Calculated properties

Within HSE06@PBE, ordered Mg₀.₇₅Zn₀.₂₅S (Cmmm) is found to have a computed band gap of 2.28 eV.
Within HSE06@PBE, AlAs is found to have a computed band gap of 2.15 eV. Experimentally, AlAs (F-43m) has a band gap of 2.13 eV (zincblende, 300 K, indirect).
GeIn₂O₇Si (Cm) was studied in PBE0@PBE, where its computed band gap equals 4.97 eV.
Within GW (G₀W₀@PBE), LiF (Fm-3m) is found to have a computed band gap of 13.16 eV. As measured, it has a band gap of 13.6 eV (direct, at zone centre).
The (100) surface of AlO₄P (I-4) (5.1-Å-thick slab) was studied in HSE06@PBE, where its computed band gap equals 7.57 eV. In experiments on bulk AlO4P (phase not stated), the optical gap is 8.1 eV.
The (111) surface of PdRu₃ (Pm-3m) (17.5-Å-thick slab) was studied in PW91, where its computed band gap equals 0.00 eV.
Within rSCAN, ordered Si₁.₅Ge₀.₅CO₂ (C2) is found to have a computed band gap of 2.86 eV.
Within PBEsol+D3(BJ), rhombohedral Bi₂Se₃ (remark: doubtful: the gap is so narrow that the bands may be crossed or inverted) is found to have a computed band gap of 0.05 eV. Experiment gives it a band gap of 0.27 eV (tetradymite, 298 K).
HfS₂TaTe₂ (P2/m) was studied in optB86b-vdW, where its computed band gap equals 0.00 eV.
The (11-20) surface of CrFe₂NiTi₄ (R3m) (6.3-Å-thick slab) was studied in PBE (remark: doubtful), where its computed band gap equals 0.00 eV.
The (10-10) surface of wurtzite MgO (P63mc) (8.6 Å film) was studied in HSE03, where its computed band gap equals 4.07 eV. Experimentally, bulk MgO (Fm-3m) has a band gap of 7.8 eV (direct).
Within PBEsol, the (110) surface of Mo (4.5-Å-thick slab) is found to have a computed band gap of 0.00 eV. Experiment gives bulk Mo (Im-3m) a band gap of 0 eV (a metal, no gap).